Computed values

the gas-phase reaction Mo(acac)3 → Mo(acac)2 + acac (acac: acetylacetonato) was studied in ωB97M(2)//PBE0-D3(BJ) (remark: not checked against measurements), where its bond dissociation energy at 298 K (as an enthalpy) equals 407.4 kJ/mol.
Within rev-vdW-DF2 with HSE06 band edges, Au on Si's site in diamond cubic Si [Fd-3m] (with the pure elements as reservoirs) (remark: not checked against measurements) is found to have a defect formation energy with E_F halfway between the VBM and CBM of 1.61 eV and a most stable charge state with the Fermi level at midgap of 0.00 e.
Within RPBE, a (112̄0) twin in TaN (WC prototype) (remark: not checked against measurements) is found to have a separation energy of 4.91 J/m².
aqueous Si–O scission in a Si(OH)F₂-OSiH₃ cluster used to model SiO₂ (H2O as the attacking species, H₂PO₄⁻ as the assisting anion) (3 further explicit waters, etchant at 1 mol/L, an alternative to the lowest path found, associative path) was studied in r2SCAN-D4/SMD//B3LYP-D4 (remark: this method missed its lab check), where its Gibbs free energy of activation ΔG‡ at 25 °C for the greatest climb from the reactants or any previously reached minimum equals 35.4 kJ/mol.
Fe migration by the interstitial mechanism in β-Si3N4 [P63/m] (path: the lowest for long-range travel along one line, charge 0) was studied in DFT-HSE06 (remark: the supercell may bias an open shell's anisotropy; not checked against measurements), where its lowest principal value of the elastic dipole difference, saddle point minus orientation-averaged ground state (positive = expansive) equals 0.6 eV, its middle principal value of the elastic dipole difference between the transition state and the orientational average of the ground state, positive for expansion equals 2.0 eV and its highest principal value of the activation elastic dipole tensor (saddle point minus orientation-averaged ground state, positive for expansion) equals 4.5 eV.
Within DFT-r2SCAN, an O atom (neighbours Ga at 1.80 Å (which has 4 O), In at 2.04 Å (5 O), In at 2.29 Å (6 O); 2.56 Å from the defect) at an O vacancy holding one H (charge -1; as H on metal; the missing O was bonded to 3 In; nearest metals In at 1.7 Å, In at 2.1 Å, In at 2.3 Å, Ga at 3.0 Å and Zn at 3.1 Å) in non-crystalline In–Ga–Zn oxide with [In]:[Ga]:[Zn] = 4:2:3 (remark: not checked against measurements; a learned potential made the glass; it may ionize in a larger cell; metals trap two of the electrons, and in HSE06 such forms are almost never as stable as charge +1; without the cell's charged background, about 0.2 eV higher per unit of positive charge; with the core hole its sign may differ) is found to have an initial-state contribution to the O 1s binding energy shift from the average over O atoms in the defect-free film of -0.27 eV and an initial-state ΔBE(O 1s) vs. the same atom without the defect of -0.63 eV.
the attack of aqueous F⁻, accompanied by NH₄⁺, that breaks the Si–Si bond of the Si cluster model Si(SiH₃)(OH)₂-SiH₃ (3 further explicit waters, etchant at 1 mol/L, its parts already together, associative path) was studied in ωB97M-V/C-PCM//B3LYP-D4 (remark: this method missed its lab check), where its Gibbs free energy of activation ΔG‡ at 25 °C for the greatest climb from the reactants or any previously reached minimum equals 37.9 kJ/mol and its base-10 logarithm of the per-bond Eyring rate in s⁻¹ at 25 °C and a pre-associated etchant concentration of 1 mol L⁻¹ equals 6.2.
P42/nmc tetragonal HfO₂, Sr on 3.12% of cation sites, compensating O vacancies on 1.56% of O sites (clamped to the polar phase's (111) plane at +3% biaxial strain, in its own lowest orientation, one quasi-random Hf31SrO63 cell) was studied in DFT-PBEsol (remark: not checked against measurements; the tetragonal cell is distorted, and is tetragonal only on average), where its mean optical dielectric constant equals 5.05.
Within LAK on r2SCAN geometries, P-doped SiGe (F-43m, 6.25% of Ge sites substituted, 1.5×10²¹ cm⁻³) (ordered alloy, periodic array of neutral dopants, at the undoped r2SCAN lattice, no spin-orbit coupling) (remark: the same calculation in HSE06 missed its lab check) is found to have an electron effective mass from the plasma frequency (undoped host, rigid bands, same n) of 0.406 m₀ and an unscreened plasma energy of the undoped host in the rigid-band approximation at the same electron concentration of 2.23 eV.
the cleavage of the Ge–Te bond by aqueous OH⁻ in the GeH₂(OH)-TeGeH₃ cluster model of GeTe (3 further explicit waters, etchant at 1 mol/L, direct path with no adduct) was studied in LC-ωPBE-D3(BJ)/SMD//B3LYP-D4 (remark: this method missed its lab check), where its Gibbs free energy of activation ΔG‡ at 25 °C for the greatest climb from the reactants or any previously reached minimum equals 52.6 kJ/mol and its decadic logarithm of the Eyring–Polanyi rate per bond in s⁻¹ at 25 °C with etchant at 1 mol dm⁻³ equals 3.6.
Within HSE06 on r2SCAN geometries, InAs:Se (F-43m, N_Se = 5.6×10²⁰ cm⁻³, 3.12% of As sites) (periodic array of neutral dopants, at the undoped r2SCAN+rVV10 lattice, no spin-orbit coupling) (remark: this method missed its lab check) is found to have a calculated host band gap change from the same number of free electrons alone (jellium countercharge, no dopant atoms) of -0.036 eV.
An O atom (neighbours Ga at 1.94 Å (which has 4 O), Zn at 2.03 Å (5 O), Ga at 2.04 Å (5 O), Zn at 2.07 Å (4 O); 2.33 Å from the defect) at interstitial H (charge 0; as H on metal; nearest metals Zn at 1.7 Å, In at 2.1 Å, Ga at 2.7 Å, Zn at 2.8 Å and Ga at 3.0 Å) in amorphous InGaZnO₄ cooled from the melt at 270 K/ps was studied in DFT-r2SCAN (remark: a learned potential made the glass; the structure isn't a minimum in HSE06; this form is never the stable one in HSE06), where its one-third of the trace of the ¹⁷O hyperfine tensor equals -29.4 MHz, its principal value of A(¹⁷O) with the smallest magnitude equals -7.6 MHz, its ¹⁷O hyperfine tensor eigenvalue of second-largest magnitude equals -7.7 MHz and its principal ¹⁷O hyperfine coupling constant of largest magnitude equals -72.8 MHz.